Computed values

hydroxylated α-cristobalite SiO₂(101) (single silanols, 4.9 OH/nm²), O atom (in C8H24N4O3Ta; bonded to 2 O) of the adsorbed product of the step O-Ta(NMe2)4* + O3 → O-Ta(NMe2)3(NMeCH2-OOOH)* (earlier: Ta(NMe2)5 binds at O-H and loses NMe2 as HNMe2), coverage 0.61 × 10¹⁴ cm⁻²; r2SCAN+rVV10 (remark: the product may have lower forms); shortest O-O bond distance: 1.41 Å; longest O–O bond length: 1.47 Å; vertical distance above the highest heavy atom of the adsorbate-free surface: 2.4 Å